Calculated properties

Task: estimate the MACE-MPA-0 (machine-learned potential) result for CuO5Zn4 (R3m).
Answer: Voigt–Reuss–Hill shear modulus 33.06 GPa, polycrystalline Young's modulus (Hill) 91.21 GPa, c11 190.0 GPa, c12 104.7 GPa, c13 85.83 GPa and c33 200.4 GPa

Task: estimate the PET-OMat-S (machine-learned potential) result for InN3ScY (Imm2).
Answer: Voigt–Reuss–Hill shear modulus 93.79 GPa, polycrystalline Young's modulus (Hill) 235.7 GPa, polycrystalline Poisson's ratio ν (Hill average) 0.256, polycrystalline longitudinal sound velocity 6.835 km s⁻¹, transverse sound velocity vt of the polycrystalline aggregate 3.913 km s⁻¹ and elastic Debye temperature θD 548.6 K

Q: What does PET-OMat-S (machine-learned potential) give for W2NbCN2 (Cm) (Cm order with 67% unlike pairs)?
A: The Voigt–Reuss–Hill shear modulus is 133.5 GPa, the polycrystalline Young's modulus (Hill) is 350.6 GPa, the highest zone-center phonon frequency of the computed cell is 738.4 cm^-1, the ΔE vs. Pm order is 3.741 meV/atom, the polycrystalline Poisson's ratio ν (Hill average) is 0.314 and the polycrystalline longitudinal sound velocity is 6.340 km s⁻¹.

Task: estimate the PET-MAD-S 1.6 (machine-learned potential) result for C3Ge2Sn (Cm).
Answer: Voigt–Reuss–Hill shear modulus 123.3 GPa, polycrystalline Young's modulus (Hill) 295.2 GPa, highest zone-center phonon frequency of the computed cell 756.4 cm^-1 and ΔE vs. Imm2 order 18.54 meV/atom

Task: estimate the DFT-PBEsol result for LaO8Si2Ta (I-4m2).
Answer: Voigt–Reuss–Hill shear modulus 71.48 GPa, polycrystalline Young's modulus (Hill) 191.0 GPa, c11 356.3 GPa, c12 52.24 GPa and c13 128.3 GPa

Task: estimate the PET-OMAD-S (machine-learned potential) result for β-MoSi2 (P6222).
Answer: Voigt–Reuss–Hill shear modulus 133.3 GPa, polycrystalline Young's modulus (Hill) 327.6 GPa, c11 385.4 GPa, c12 81.39 GPa, c13 129.3 GPa and c33 364.1 GPa
Experiment gives MoSi2 (I4/mmm) a Young's modulus of 421.69 GPa (293 K). Experiment gives MoSi2 (tetragonal, I4/mmm) a shear modulus of 164.8 GPa (sample density 5.991 g/cm3, about 96% dense).

Q: What does Stillinger-Weber (force field) give for ordered Hg0.25Cd0.75S0.5Se0.5 (P3m1)?
A: The Voigt–Reuss–Hill shear modulus is 31.78 GPa, the polycrystalline Young's modulus (Hill) is 80.80 GPa, the c11 is 103.5 GPa, the c12 is 38.64 GPa, the c13 is 34.41 GPa and the c33 is 107.5 GPa.

Q: What does MACE-MPA-0 (machine-learned potential) give for Cd2Mg2O3S (P4/mmm)?
A: The Voigt–Reuss–Hill shear modulus is 49.79 GPa, the polycrystalline Young's modulus (Hill) is 129.6 GPa, the c11 is 193.2 GPa, the c12 is 65.41 GPa, the c13 is 75.05 GPa and the c33 is 160.4 GPa.

Q: What does MACE-MPA-0+D3(BJ) (machine-learned potential) give for BGa3P4 (R3m)?
A: The Voigt–Reuss–Hill shear modulus is 42.50 GPa, the polycrystalline Young's modulus (Hill) is 111.0 GPa, the c11 is 152.1 GPa, the c12 is 69.08 GPa, the c13 is 56.48 GPa and the c33 is 190.2 GPa.

Q: What does PET-OMat-S (machine-learned potential) give for C2Co3Fe3Pb2 (P-4m2)?
A: The Voigt–Reuss–Hill shear modulus is 64.10 GPa, the polycrystalline Young's modulus (Hill) is 164.1 GPa, the ΔE vs. Pmmm order is -1.572 meV/atom, the polycrystalline Poisson's ratio ν (Hill average) is 0.280, the polycrystalline longitudinal sound velocity is 4.379 km s⁻¹ and the transverse sound velocity vt of the polycrystalline aggregate is 2.421 km s⁻¹.

Task: estimate the PET-OMat-S (machine-learned potential) result for GeNiPt (Pm).
Answer: Voigt–Reuss–Hill shear modulus 23.18 GPa and polycrystalline Young's modulus (Hill) 66.13 GPa

Q: What does DFT-PBE give for AlCu2O4Sc (P-1) (on the lattice of Cu2InAlO4)?
A: The Voigt–Reuss–Hill shear modulus is 56.97 GPa, the polycrystalline Young's modulus (Hill) is 147.8 GPa, the polycrystalline Poisson's ratio ν (Hill average) is 0.298, the polycrystalline longitudinal sound velocity is 6.660 km s⁻¹ and the transverse sound velocity vt of the polycrystalline aggregate is 3.575 km s⁻¹.

Q: What does PET-OMat-S (machine-learned potential) give for Co2RuSi6 (Immm)?
A: The Voigt–Reuss–Hill shear modulus is 39.33 GPa, the polycrystalline Young's modulus (Hill) is 109.6 GPa, the polycrystalline Poisson's ratio ν (Hill average) is 0.393, the polycrystalline longitudinal sound velocity is 6.551 km s⁻¹, the transverse sound velocity vt of the polycrystalline aggregate is 2.752 km s⁻¹ and the elastic Debye temperature θD is 386.6 K.

Q: What does PET-OMAD-S (machine-learned potential) give for ordered Sn1.5Si1.5N4 (R3)?
A: The Voigt–Reuss–Hill shear modulus is 70.15 GPa, the polycrystalline Young's modulus (Hill) is 185.4 GPa, the c11 is 256.5 GPa, the c12 is 101.7 GPa, the c13 is 124.2 GPa and the c33 is 381.8 GPa.

Task: estimate the PET-OMAD-S+D3(BJ) (machine-learned potential) result for AlN6Sc5 (P-6m2).
Answer: Voigt–Reuss–Hill shear modulus 77.64 GPa, polycrystalline Young's modulus (Hill) 203.0 GPa and polycrystalline Poisson's ratio ν (Hill average) 0.307

Q: What does CHGNet 0.3.0 (machine-learned potential) give for FeHf2NaO6 (Amm2) (remark: not the ground state)?
A: The Voigt–Reuss–Hill shear modulus is 49.90 GPa, the polycrystalline Young's modulus (Hill) is 133.0 GPa, the polycrystalline Poisson's ratio ν (Hill average) is 0.333, the polycrystalline longitudinal sound velocity is 5.624 km s⁻¹, the transverse sound velocity vt of the polycrystalline aggregate is 2.813 km s⁻¹ and the elastic Debye temperature θD is 389.8 K.